Simulation summary

the aqueous cleavage of the Si-Si bond of Si(OH)3-SiH3 (a cluster model of silicon) by water, 3 further explicit waters, in pure water, associative path by ωB97M-V/SMD//B3LYP-D4 (remark: this method missed its lab check) -> gas-phase electronic energy component of the Gibbs free energy of activation at 25 °C 62.5 kJ mol⁻¹, implicit solvation contribution to the free energy barrier at 25 °C -18.0 kJ mol⁻¹, zero-point vibrational energy (ZPVE) contribution to the Gibbs energy of activation at 25 °C 6.9 kJ mol⁻¹, ΔH‡_thermal (25 °C, excl. ZPE) -3.4 kJ mol⁻¹, activation entropy term −TΔS‡ at 25 °C 49.5 kJ mol⁻¹
aqueous-phase Si–H bond scission by NH3 in the native silicon oxide model cluster Si(OSiH3)3-H, with 3 extra explicit water molecules and 1 M etchant, via an associative route by ωB97M-V/SMD//B3LYP-D4 (remark: this method missed its lab check) -> gas-phase electronic energy component of the Gibbs free energy of activation at 25 °C 58.4 kJ mol⁻¹, implicit solvation contribution to the free energy barrier at 25 °C -6.5 kJ mol⁻¹, zero-point vibrational energy (ZPVE) contribution to the Gibbs energy of activation at 25 °C 9.7 kJ mol⁻¹, ΔH‡_thermal (25 °C, excl. ZPE) -10.5 kJ mol⁻¹, activation entropy term −TΔS‡ at 25 °C 81.9 kJ mol⁻¹
H3PO4-induced Ge-H cleavage in GeH(GeH3)2-H (Ge cluster model, aqueous), direct reaction in 1 M etchant without forming an adduct, 3 extra explicit solvent waters by ωB97M-V/SMD//B3LYP-D4 (remark: this method missed its lab check; ωB97M-V's barriers for Ge and SiGe are far above those from measured etch rates) -> gas-phase electronic energy component of the Gibbs free energy of activation at 25 °C 41.6 kJ mol⁻¹, implicit solvation contribution to the free energy barrier at 25 °C 55.0 kJ mol⁻¹, zero-point vibrational energy (ZPVE) contribution to the Gibbs energy of activation at 25 °C -2.6 kJ mol⁻¹, ΔH‡_thermal (25 °C, excl. ZPE) 0.0 kJ mol⁻¹, activation entropy term −TΔS‡ at 25 °C 56.5 kJ mol⁻¹
the aqueous oxidation of the Si-H bond of SiHF2-H by peracetic acid, 3 further explicit waters, etchant at 1 mol/L, multistep oxidation by ωB97M-V/SMD//B3LYP-D4 (remark: this method missed its lab check) -> gas-phase electronic energy component of the Gibbs free energy of activation at 25 °C 42.6 kJ mol⁻¹, implicit solvation contribution to the free energy barrier at 25 °C -16.7 kJ mol⁻¹, zero-point vibrational energy (ZPVE) contribution to the Gibbs energy of activation at 25 °C 2.0 kJ mol⁻¹, ΔH‡_thermal (25 °C, excl. ZPE) -1.6 kJ mol⁻¹, activation entropy term −TΔS‡ at 25 °C 52.7 kJ mol⁻¹